Simulation summary

ZrSc3N4 [Cmmm, no. 65] by r2SCAN, from the Fermi surface => mean plasma frequency 5.06 eV